Task: estimate the LAK on r2SCAN geometries result for a Ga atom (bonded to 4 O; 3.92 Å from the defect) at an O vacancy holding one H (charge -1; as H on metal; the missing O was bonded to 1 In and 2 Zn; nearest metals Zn at 1.9 Å, In at 2.2 Å, Zn at 2.4 Å, Ga at 3.0 Å and Zn at 3.5 Å) in InGaZnO4 with an amorphous structure (remark: such values missed their lab check; a learned potential made the glass; metals trap two of the electrons, and in HSE06 such forms are almost never as stable as charge +1).
Answer: C_Q(⁷¹Ga) 15.8 MHz